DFT results

## Hf3TiS4Se4, sheet
DFT (PBEsol) results
calculated energy gap between occupied and unoccupied states: 0.194 eV

## trigonal B$_3$P$_2$Sb [P3m1, No. 156], neutral boron-on-phosphorus antisite defect (site 4 of 4), 48-atom cell, from the pure elements
hybrid DFT (HSE06) results
remark: doubtful: it includes the strain energy of another functional's geometry
ΔE$_f$: 3.61 eV

## orthorhombic Sc$_2$Mn$_2$Fe$_3$CoC$_2$ [Fmmm, No. 69]
DFT (PBEsol) results
electronic DOS in a window of about ±0.4 eV centered on the Fermi energy: 0.992 states/eV per atom
spin polarization near the Fermi level: -27.19 %
maximum atom-resolved spin moment: 1.408 Bohr magnetons
magnetocrystalline anisotropy energy E$_{MCA}$ (positive favors an easy axis): -0.100 meV/atom
volumetric magnetocrystalline anisotropy K$_{mc}$ (positive for easy axis, negative for easy plane): -1.457 MJ/m³
orbital magnetic moment μ$_L$ of the most magnetic species: 0.036 Bohr magnetons

## trigonal Ga$_3$Bi$_2$SbSe$_6$Te$_3$ [P31m, No. 157]
PET-OMAD-S (machine-learned potential) results
remark: doubtful: it includes the strain energy of another functional's geometry
formation energy referenced to the P3m1 phases of GaSbSe$_2$Te and GaBiSe$_2$Te: -0.009 meV/atom

## Pb3CdSeTe3 [Amm2], (010) surface, 8.8 Å film
hybrid DFT (HSE06) results
CBM depth below vacuum: 3.41 eV

## CsInBr3 [Fm-3m], (110) surface, 8.0 Å film
DFT (r2SCAN) results
CBM depth below vacuum: 3.81 eV

## orthorhombic Sc$_2$IrInO$_8$ [Cmmm, No. 65]
DFT (LDA) results
electronic DOS in a window of about ±0.4 eV centered on the Fermi energy: 0.434 states/eV per atom

## monoclinic Sc$_6$Bi$_3$Te$_2$S [C2/m, No. 12]
DFT (r2SCAN) results
bulk modulus B: 68 GPa